A S-on-Cl substitution (site 1 of 2) in ordered RbCl0.75Br0.25 in #139 (1 in 15) was studied in DD-r2SCANH (remark: doubtful), where its calculated largest energy gap near the Fermi level equals 4.812 eV.
Within HSE06, the (010) surface of Y6RuRh5 in Cmmm (21.5 Å film) (remark: doubtful: it includes the strain energy of another functional's geometry) is found to have a surface energy γ of 1.4 J m⁻².
S substituting for Cl (site 3 of 3) in a sheet of VNICl3 (16.7% S) was studied in GGA-PBEsol (remark: doubtful), where its WF equals 6.4 eV.
Within HSE06, the (110) surface of Pd8In in I4/mmm (17.6 Å film) (remark: doubtful: it includes the strain energy of another functional's geometry) is found to have a surface energy γ of 1.4 J m⁻².
A neutral Mo vacancy in NbMoNi2Al4 in P-4m2 (32-atom cell, from the pure elements) was studied in r²SCAN, where its formation energy E_f equals 0.8 eV.
Within HSE06, the neutral Y vacancy in ScY2MgC in #123 (30-atom cell) is found to have a N(E) within ~0.4 eV of E_F of 0.695 states/eV per atom.
Within r²SCAN, IrCo3Fe2Ti6 in #107 (remark: doubtful) is found to have an E_form of -0.5 eV per atom.
A Sb-on-Po substitution (next to 2 La and 4 Y) in Y3LaPo4 in #221 (1 in 16) was studied in r²SCAN, where its N(E) within ~0.4 eV of E_F equals 0.685 states/eV per atom.